According to SevenNet-l3i5 (machine-learned potential), tetragonal Ni3Co3FeMn (P4mm) has a volume per atom of 10.9 Å^3/atom.